adsorbate-free (0001) surface of the α polymorph of Al2O3, band of the antisymmetric C-H stretch of CH3 bonded to Si (mixed with the antisymmetric C-H stretch of CH3 bonded to N; 4 modes per cell) at the reacting site after the step SiMe2(NMe2)2 → SiMe2(NMe2)* + NMe2*, 1.4 nm² cell; GGA-PBEsol (remark: such values missed their lab check in r2SCAN+rVV10; other bonds also changed, which the equation doesn't show; the product may have lower forms); intensity-weighted mean harmonic frequency: 3002 1/cm
a single Ti adatom on W(100); GGA-PBEsol (remark: the same calculation in r2SCAN+rVV10 missed its lab check on metal adatoms); adatom adsorption energy, E_ads = E(slab+atom) − E(slab) − E(atom): -6.568 eV
zinc-blende InAs in F-43m, Sn on As's site, charge +1, 2 unpaired electrons, no free-carrier scattering, 1e20 defects/cm³; HSE06 (partly with r2SCAN force constants) + T-matrix and Boltzmann transport (remark: the same calculation in r2SCAN missed its lab check on dopants that give free carriers; the defect's scattering is probably a little low; leaves out scattering by the defect's spin or reorientation; rough, as its electronic state depends on the k-points); average rate of phonon scattering by defects at 0.5 THz: 0.24 ns⁻¹; average rate of phonon scattering by defects at 1 THz: 16 ns⁻¹; average rate of phonon scattering by defects at 1.5 THz: 91 ns⁻¹; average rate of phonon scattering by defects at 2 THz: 55 ns⁻¹
OH-terminated α-cristobalite SiO2(101) with 4.9 single Si-OH groups per nm², band of the Zn-C stretch of CH2 bonded to C and Zn (mixed with the bend of OH bonded to Hf and Si; one mode per cell) at the reacting site after the step Hf-O-H* + ZnEt2 → Hf-O-ZnEt* + C2H6 (earlier: HfCl4 binds at O-H and loses Cl as HCl, then H2O replaces the grafted group's Cl with OH, releasing HCl (three times)), 1.6 nm² cell; rev-vdW-DF2 (remark: the product may have lower forms); bond length averaged over the stretching bonds: 1.926 Å